First-principles data

Task: estimate the r2SCAN+rVV10 result for a surface Zr atom (bonded to 5 O, and to Cl of the adsorbate; 0.8 Å below the adsorbate-free surface's top heavy atom) beside the adsorbed product of the step TiCl3* → TiCl2* + Cl* (earlier: TiCl4 dissociates at its bond to Cl) on bare m-ZrO2(-111) surface (coverage 0.75 × 10¹⁴ cm⁻²) (remark: the product may have lower forms).
Answer: shortest Zr–O bond length 1.92 Å, longest Zr-O bond distance 2.31 Å and d(Zr–Cl_ads) 3.01 Å